Calculations on MoKCl₃ in C2/c with r²SCAN+U yield a maximum local magnetic moment of 2.76 Bohr magnetons, a magnetization of 0.00 T and a ferromagnetic stabilization energy relative to the lowest competing magnetic order of -28 meV per magnetic atom.

With r2SCAN meta-GGA, we obtain for U₃ON₂ in C2/m a maximum local magnetic moment of 1.63 Bohr magnetons, a magnetization of 0.00 T, an absolute spin polarisation at the Fermi level of 0.0 % and a ferromagnetic stabilization energy relative to the lowest competing magnetic order of -23 meV per magnetic atom.

With DFT (PBE), we obtain for GdKCs₄Te₄ in I222 a maximum local magnetic moment of 6.96 Bohr magnetons, a magnetization of 0.15 T and a ferromagnetic stabilization energy relative to the lowest competing magnetic order of 0.0 meV per magnetic atom.

Calculations on L10 PtMn with r2SCAN meta-GGA yield a maximum local magnetic moment of 4.04 Bohr magnetons, a magnetization of 0.00 T, an absolute spin polarisation at the Fermi level of 0.0 % and a ferromagnetic stabilization energy relative to the lowest competing magnetic order of -186 meV per magnetic atom. In experiments on it, the ordered moment is 4.3 μB (for Mn, neutron diffraction).

With r2SCAN meta-GGA, we obtain for LaTiB₂O₆ in P1̄ a maximum local magnetic moment of 0.71 Bohr magnetons, a magnetization of 0.10 T and a ferromagnetic stabilization energy relative to the lowest competing magnetic order of 1 meV per magnetic atom.

With r2SCAN meta-GGA, we obtain for CsMn2F6 in Fd-3m a maximum local magnetic moment of 3.81 Bohr magnetons, a magnetization of 0.71 T, an absolute spin polarisation at the Fermi level of 100 % and a ferromagnetic stabilization energy relative to the lowest competing magnetic order of 32 meV per magnetic atom.

Calculations on Rh₆CrV in P4/mmm with r2SCAN meta-GGA yield a maximum local magnetic moment of 2.65 Bohr magnetons, a magnetization of 0.19 T, an absolute spin polarisation at the Fermi level of 28 % and a ferromagnetic stabilization energy relative to the lowest competing magnetic order of 23 meV per magnetic atom.

Calculations on CrCo₂LiO₄ in P2/m with r²SCAN+U yield a maximum local magnetic moment of 2.61 Bohr magnetons, a magnetization of 1.44 T and a ferromagnetic stabilization energy relative to the lowest competing magnetic order of 14.8 meV per magnetic atom.

Calculations on MnCu₂O₄ in P2₁2₁2 with r2SCAN meta-GGA yield a maximum local magnetic moment of 2.54 Bohr magnetons, a magnetization of 0.17 T and a ferromagnetic stabilization energy relative to the lowest competing magnetic order of -43 meV per magnetic atom.

With HSE06 hybrid DFT, we obtain for CuF₃ in R3̄c a maximum local magnetic moment of 1.28 Bohr magnetons, a magnetization of 0.00 T and a ferromagnetic stabilization energy relative to the lowest competing magnetic order of -135 meV per magnetic atom.

With r²SCAN+U+rVV10, we obtain for TiLiCl₃ in F222 a maximum local magnetic moment of 1.54 Bohr magnetons, a magnetization of 0.00 T and a ferromagnetic stabilization energy relative to the lowest competing magnetic order of -26.3 meV per magnetic atom.

With r2SCAN meta-GGA, we obtain for FeMnKS₃ in C222₁ a maximum local magnetic moment of 3.54 Bohr magnetons, a magnetization of 0.00 T and a ferromagnetic stabilization energy relative to the lowest competing magnetic order of -573 meV per magnetic atom.

Calculations on NiCu₂O₃ in C2/m with r²SCAN+U yield a maximum local magnetic moment of 1.65 Bohr magnetons, a magnetization of 0.00 T and a ferromagnetic stabilization energy relative to the lowest competing magnetic order of -30.9 meV per magnetic atom.

Calculations on Eu2Co6Be9Si2 in R-3m with DFT (PBE) yield a maximum local magnetic moment of 6.45 Bohr magnetons, a magnetization of 0.00 T and an absolute spin polarisation at the Fermi level of 0.0 %.

Calculations on SrNi4Cu in P-6m2 with r2SCAN meta-GGA yield a maximum local magnetic moment of 0.58 Bohr magnetons, a magnetization of 0.24 T, an absolute spin polarisation at the Fermi level of 64 % and a ferromagnetic stabilization energy relative to the lowest competing magnetic order of 29 meV per magnetic atom.

With r2SCAN meta-GGA, we obtain for Mn₄Y₂Ba₃O₁₁ in I4/mmm a maximum local magnetic moment of 3.57 Bohr magnetons, a magnetization of 0.00 T, an absolute spin polarisation at the Fermi level of 0.0 % and a ferromagnetic stabilization energy relative to the lowest competing magnetic order of -100 meV per magnetic atom.

With r2SCAN meta-GGA, we obtain for AgCsF₅ in P4/nmm a maximum local magnetic moment of 0.11 Bohr magnetons, a magnetization of 0.00 T and a ferromagnetic stabilization energy relative to the lowest competing magnetic order of -5 meV per magnetic atom.

With r2SCAN meta-GGA, we obtain for OsCrBa₂O₆ in R3̄m a maximum local magnetic moment of 2.23 Bohr magnetons, a magnetization of 0.00 T and a ferromagnetic stabilization energy relative to the lowest competing magnetic order of -273 meV per magnetic atom.

With r2SCAN meta-GGA, we obtain for Os₃UPa₄ in Im3̄m a maximum local magnetic moment of 1.05 Bohr magnetons, a magnetization of 0.10 T, an absolute spin polarisation at the Fermi level of 14 % and a ferromagnetic stabilization energy relative to the lowest competing magnetic order of 31 meV per magnetic atom.

With r2SCAN meta-GGA, we obtain for Cu₃K₄O₆ in Cm a maximum local magnetic moment of 0.56 Bohr magnetons, a magnetization of 0.05 T and a ferromagnetic stabilization energy relative to the lowest competing magnetic order of 3 meV per magnetic atom.

With r2SCAN meta-GGA, we obtain for Sn₄Ti₆Gd in R3̄m a maximum local magnetic moment of 7.15 Bohr magnetons, a magnetization of 0.03 T, an absolute spin polarisation at the Fermi level of 39 % and a ferromagnetic stabilization energy relative to the lowest competing magnetic order of -13 meV per magnetic atom.

With r²SCAN+U, we obtain for Rb2NiScF6 in I4/mmm (remark: the magnetic order is undecided) a maximum local magnetic moment of 0.98 Bohr magnetons, a magnetization of 0.00 T and a ferromagnetic stabilization energy relative to the lowest competing magnetic order of 0.0 meV per magnetic atom.

With DFT (PBE), we obtain for Gd₃PSe₃ in R3c a maximum local magnetic moment of 6.90 Bohr magnetons, a magnetization of 0.49 T and a ferromagnetic stabilization energy relative to the lowest competing magnetic order of -6 meV per magnetic atom.

With r²SCAN+rVV10, we obtain for Au3NbTe4 in P-3m1 (remark: the magnetic order is undecided) a maximum local magnetic moment of 0.35 Bohr magnetons, a magnetization of 0.00 T, an absolute spin polarisation at the Fermi level of 0.0 % and a ferromagnetic stabilization energy relative to the lowest competing magnetic order of -2 meV per magnetic atom.

With r2SCAN meta-GGA, we obtain for CuMn₂NaAs₂ in Amm2 a maximum local magnetic moment of 3.95 Bohr magnetons, a magnetization of 0.00 T and a ferromagnetic stabilization energy relative to the lowest competing magnetic order of -422 meV per magnetic atom.

Calculations on Fe₂La₂Na₂Cl₃ in P3̄m1 with r2SCAN meta-GGA yield a maximum local magnetic moment of 2.23 Bohr magnetons, a magnetization of 0.00 T, an absolute spin polarisation at the Fermi level of 0.0 % and a ferromagnetic stabilization energy relative to the lowest competing magnetic order of -34 meV per magnetic atom.

With r²SCAN+U, we obtain for AgNi(SO4)2 in P-1 a maximum local magnetic moment of 1.72 Bohr magnetons and a magnetization of 0.08 T.

Calculations on GdBiI6 in R-3 with r²SCAN+rVV10 yield a maximum local magnetic moment of 7.01 Bohr magnetons, a magnetization of 0.22 T and a ferromagnetic stabilization energy relative to the lowest competing magnetic order of 0.0 meV per magnetic atom.

With r²SCAN+U, we obtain for FeNiLa₂O₆ in P2₁/c a maximum local magnetic moment of 3.73 Bohr magnetons, a magnetization of 0.59 T, an absolute spin polarisation at the Fermi level of 100 % and a ferromagnetic stabilization energy relative to the lowest competing magnetic order of 12 meV per magnetic atom.

Calculations on Sr2CuFe2N3 in C2/c with DFT (PBE) yield a maximum local magnetic moment of 1.90 Bohr magnetons, a magnetization of 0.00 T, an absolute spin polarisation at the Fermi level of 0.0 % and a ferromagnetic stabilization energy relative to the lowest competing magnetic order of -147 meV per magnetic atom.

Calculations on TiZrSi in I4/mmm with r2SCAN meta-GGA yield a maximum local magnetic moment of 0.67 Bohr magnetons, a magnetization of 0.00 T, an absolute spin polarisation at the Fermi level of 0.0 % and a ferromagnetic stabilization energy relative to the lowest competing magnetic order of -10 meV per magnetic atom.

Calculations on RuCrSr₂O₆ in R3̄ with r2SCAN meta-GGA yield a maximum local magnetic moment of 2.39 Bohr magnetons and a magnetization of 0.59 T.